MS-PBEl predicts that Ga2 P1 Sb1 in P-4m2, no. 115 has a formation energy referenced to the F-43m phases of GaP and GaSb of 76.63 meV per atom.